- amorphous InGaZnO4 (cooled at 270 K/ps), Ga atom (bonded to 4 O; 2.78 Å from the defect) at interstitial H (charge -1; as H on metal; nearest metals Ga at 1.6 Å, Ga at 2.2 Å, In at 2.2 Å, Ga at 2.8 Å and Zn at 3.0 Å): r²SCAN (remark: not checked against measurements; a learned potential made the glass; usually not the lowest form at this charge; without the cell's charged background, about 0.2 eV higher per unit of positive charge; with the core hole its sign may differ) initial-state Ga 1s core-level binding energy shift relative to the Ga average in the defect-free film -0.27 eV, initial-state Ga 1s core-level shift (CLS) from the same atom's binding energy in the pristine structure -0.04 eV